DFT results

Crystal  Symmetry  Functional  Result
Tl2Cu2SeS3  C2  r²SCAN  shortest Cu–S bond length 2.28 Å; shortest Cu–Se bond length 2.45 Å; shortest Tl–S bond length 2.60 Å
BiGaSe  P3m1  r²SCAN+rVV10  shortest Ga–Se bond length 2.43 Å; shortest Bi–Ga bond length 2.71 Å
Li4FeCrO6  P1  r²SCAN+U  shortest Cr–O bond length 1.80 Å; shortest Fe–O bond length 1.84 Å; shortest Li–O bond length 1.99 Å
CaPd2Al  P63/mmc  r²SCAN  shortest Pd–Al bond length 2.57 Å; shortest Ca–Pd bond length 3.04 Å